crystal & space group & method & remark & highest optical phonon frequency at Γ [cm^-1] \\
\hline
Pb2Hg4STe5 & P3m1 & DFT (r2SCAN) & without LO-TO splitting & 172 \\